Calculated properties

compound; system; method; remark; result
otherwise hydrogen-terminated Si(001) 2x1 surface; reaction SiH3Cl(g) → SiH2Cl* + H* (dissociative adsorption) at the two atoms of one dimer (bare Si and bare Si), surface supercell of 2.36 nm²; rev-vdW-DF2//r2SCAN+rVV10; r2SCAN+rVV10 missed its lab check on barriers; "transition-state energy relative to the adsorbed state 0.10 eV; ETS − E(separated reactants) -0.28 eV; reverse barrier 1.95 eV"
a-SiO2 slab with 4.1 surface OH per nm²; reaction Mo(cht)(CO)3 → Mo(cht)(CO)2* + CO (Mo(cht)(CO)3 = tricarbonyl(cycloheptatriene)molybdenum), supercell area of 1.45 nm²; optB88-vdW//r2SCAN+rVV10; "r2SCAN+rVV10 missed its lab check on barriers; one patch of a glass that a learned potential made; the slab has a lower form"; "ΔE‡ (from the adsorbed state) 1.80 eV; energy of the transition state with respect to the separated reactants 0.41 eV"